First-principles data

| formula | system | method | remark | result |
|---|---|---|---|---|
| free-standing Hf₀.₅Zr₀.₅O₂ slab (parent phase: antipolar orthorhombic Pbca, orientation: (011), cation layers: 3) | indexed with a = 10.0 Å, b = 5.2 Å, c = 5.1 Å, alternating Hf/Zr layers, no adsorbates | r2SCAN+rVV10 | not checked against measurements; the film left that phase as it relaxed, and what it became depends on the search; the k-mesh can miss a band edge | ionisation energy (face with the higher vacuum level) 7.02 eV; ionisation energy (face with the lower vacuum level) 6.39 eV; electron affinity (face with the higher vacuum level) 3.15 eV; electron affinity (face with the lower vacuum level) 2.52 eV; theoretical band gap (counting any surface states) 3.87 eV |
| a free-standing (111) film of 5 cation layers cut from polar orthorhombic (Pca21) HfO2 | polar axis c, 1×2 cell, with 3 × (OH⁻ added on the positive face and H⁺ added on the negative face) per 90 Å² cell | one-shot HSE06 on r2SCAN+rVV10 orbitals and geometries | this method missed its lab check; sensitive to the arrangement of H; the k-mesh can miss a band edge | ionisation energy (from the bulk band edge, polarization's positive face) 7.39 eV; ionisation energy (from the bulk band edge, polarization's negative face) 6.55 eV |
| slab model of the tetragonal ZrO₂ (110) surface (P42/nmc, free-standing, 6 cation layers) | O exchanged for NH on both surfaces at 1 per 26 Å² each, indexed to lattice parameters 3.6, 3.6 and 5.2 Å | HSE06 on r2SCAN+rVV10 geometries | this method missed its lab check; it may have no barrier to the lower form; sensitive to the arrangement of H; only metastable; the k-mesh can miss a band edge | ionisation energy (from the bulk band edge, mean of both faces) 7.87 eV |